First-principles data

formula  symmetry  system  theory  result
HfSiC2  P-4m2  -  PET-OMat-S+D3(BJ) (machine-learned potential)  elastic tensor component C11 319.1 GPa; elastic tensor component C12 59.06 GPa; elastic tensor component C13 131.3 GPa; elastic tensor component C33 284.8 GPa; elastic tensor component C44 -11.10 GPa
Cs2AgBiCl6 double perovskite  Fm-3m  at 2 GPa  DFT-PBEsol  lowest optical phonon frequency at Γ (imaginary shown as negative) -27.84 cm⁻¹
ordered YCd0.25Hg0.75  Im-3m  -  DFT-PBEsol  E_f -0.55 eV per atom
Cu3Au-type PdCu3  -  +1.6% biaxial (001) strain at constant perpendicular cell length  MEAM (force field)  E_strained − E_unstrained 6.120 meV atom⁻¹; direction-averaged in-plane stress σip (positive for tension) 4.882 GPa